Simulation summary

We ran r²SCAN on tetragonal BaGeMg$_{2}$Si (space group #107) and found that its phonon-limited resistivity at 300 K along the most conductive direction (r2SCAN) is 66.19 uOhm cm, its resistivity anisotropy ρ$_{max}$/ρ$_{min}$ (r2SCAN) is 1.01, its phonon contribution to the resistivity at 77 K (Ziman formula, r2SCAN meta-GGA) is 10.88 uOhm cm, its r2SCAN phonon-limited TCR at 300 K is 0.362 % per K, its τ$_{Drude}$ (300 K, r2SCAN) is 20.2 fs and its plasma energy ħω_p (r2SCAN) is 1.91 eV.
We ran an optimally tuned hybrid (PBE-based) on rhombohedral K$_{2}$O$_{3}$Pb$_{2}$ (space group #155) and found that its tuned short-range exact-exchange mixing parameter is 23.5 % and its ⟨r²⟩ − ⟨r⟩² of the Wannier function used for tuning is 4.59 Å².
We ran a calculation of effective masses (r2SCAN on HSE06's structure, without spin-orbit coupling) on cristobalite-type BPO4 (space group I-4) and found that its avg. m$_{h}$* is 5.42 mₑ, its electron density-of-states effective mass is 0.57 mₑ, its smallest principal value of the conduction-band effective mass tensor is 0.57 mₑ, its largest principal value of the conduction-band effective mass tensor is 0.58 mₑ, its interband spacing to the next-higher band at the electron band edge is 1.32 eV and its density of states effective mass of holes m$_{dh}$ is 15.02 mₑ.
We ran r²SCAN on cubic LiSn$_{3}$ (space group #216) and found that its net spin moment is 0.0 Bohr magnetons per atom.
When trigonal Ba$_{2}$Na$_{10}$O$_{7}$ (space group #164) is calculated with the Bethe-Salpeter equation (on r2SCAN's bands), the BSE binding energy of the lowest singlet exciton is 0.770 eV, the splitting between the lowest singlet and the lowest bright exciton is 0.000 meV, the splitting between the lowest singlet and the first non-dark singlet is 0.000 meV, the total oscillator strength density of the lowest-lying bright exciton is 0.80 per nm³, the lowest bright exciton oscillator strength for optimally polarised light is 1.2 per nm³ and the exciton singlet–triplet splitting is 103.3 meV.
We ran r2SCAN with independent particles and G0W0's gap, where absorption reaches 1 per μm on LiTaMoO6 (space group R3) (remark: by direct transitions alone, 0.04 eV above the indirect gap) and found that its threshold energy hν for an absorption coefficient of 1 per micron is 4.30 eV.
We ran GGA-PBEsol on A15 Zr3Sn (space group Pm-3n) and found that its room-temperature resistivity is 85 uOhm cm.
We ran r²SCAN on rhombohedral PSb (space group #160) and found that its mass density is 5.34 g/cm³, its energy above the convex hull of competing phases is 97 meV per atom, its cohesive energy E$_{c}$ is 2.87 eV per atom and its DOS at E$_{F}$ is 0.08 per eV per atom.